[LDA] ordered In0.5Ga0.25Al0.25P [Cm, No. 8]: volume per atom = 22 A^3/atom